Simulation summary

r2SCAN gives a neutral missing Pd atom in rhombohedral Sc₃Pd₂ (R3̄, #148) (cell size N_atoms = 30) a DOS near EF (about ±0.4 eV) of 1.039 states/eV per atom.
PBEsol gives the (001) surface of TaNb5Mo6 (Immm) (6.8 Å film) a calculated electronic band gap of 0.00 eV.
r2SCAN predicts that tetragonal PrY₃Cu₈P₈ (I4mm, #107) (remark: doubtful: it includes the strain energy of another functional's geometry) has a formation energy of -0.72 eV/atom.
LDA gives tetragonal SnCd₃S₄ (I4̄2m, #121) a formation energy of -0.56 eV/atom.
MACE-MPA-0 (machine-learned potential) predicts that a neutral Ge antisite on the Sn site in orthorhombic ordered Si₀.₅Ge₀.₃₇₅Sn₀.₁₂₅ (Pmm2, #25) (32-atom host supercell, chemical potentials taken from the elemental phases) has an energy of formation of -0.27 eV.
r2SCAN predicts that orthorhombic ordered Cd₀.₂Hg₀.₈Se₀.₂Te₀.₈ (Imm2, #44) has a formation energy of -0.28 eV/atom.
r2SCAN+rVV10 predicts that trigonal NbMo₂Se₂Te₄ (P3m1, #156) has a DOS near EF (about ±0.4 eV) of 0.489 states/eV per atom.
r2SCAN gives rhombohedral ordered In₀.₇₅Ga₀.₂₅P₀.₅Sb₀.₅(112̄0) (R3m, #160) (film thickness 10.8 Å) an IP of 5.01 eV.
r2SCANh gives NaScAsPO7 (P1) (remark: doubtful: it includes the strain energy of another functional's geometry) an energy relative to the composition-weighted average of NaScAs₂O₇ and NaScP₂O₇ in their C2 forms of 2.390 meV per atom.
HSE06 predicts that orthorhombic CaScAsO (Pmma, #51) has a calculated maximum bandgap in the neighbourhood of the Fermi energy of 0.465 eV and a calculated occupied-unoccupied gap of 0.465 eV.
HSE06 gives a (100)-oriented surface of monoclinic Ba₂Si₃O₈ (dibarium trisilicate) (P2₁/c, #14) (film thickness 12.4 Å) an average nearest-neighbor distance ⟨dNN⟩ of 1.754 Å, a film thickness measured between the outermost atomic centers of 11.39 Å and a shortest interatomic distance of 1.579 Å.
r2SCAN predicts that a (100)-oriented surface of tetragonal VO₂ (vanadium(IV) oxide) (I4/m, #87) (film thickness 5.0 Å) has a DOS near EF (about ±0.2 eV) of 0.222 states/eV per atom, a spin polarisation in the vicinity of the Fermi level of 100 % and a maximum local spin moment of 1.212 μ_B.
PBEsol predicts that a neutral Au antisite on the Pd site in tetragonal Pd₂Au (I4/mmm, #139) (palladium-rich, 27 atoms/cell) has an energy of formation of 0.05 eV.
HSE06 gives N replacing B in trigonal SrPt₂B (P3₂12, #153) (1/9 substitution) a substitutional energy of 1.66 eV.
DD-RSH-CAM gives PNO (I212121) a calculated maximum bandgap in the neighbourhood of the Fermi energy of 8.771 eV and a calculated occupied-unoccupied gap of 8.771 eV.
vdW-DF predicts that Zr replacing Ti in orthorhombic TiRh₅ (Cmmm, #65) (1/6 substitution) has a DOS near EF (about ±0.4 eV) of 1.058 states/eV per atom.